First-principles data

[r²SCAN] orthorhombic Ti3Mn (#71): lowest antisite pair formation energy = 0.88 eV
[r²SCAN] La2ZrO5 (Pnma): shear modulus G = 62 GPa, Young's modulus E = 163 GPa
[HSE] orthorhombic Y2Mo3O12 (#32): calculated energy gap = 5.04 eV; vs lab value: Y2Mo3O12 (phase not stated): optical gap = 4.1 eV (undoped, sol-gel sample, absorbs water, optical absorption)
[r²SCAN] tetragonal CuCd2GaS4 (#82), elements: metals: lowest antisite pair formation energy = 0.32 eV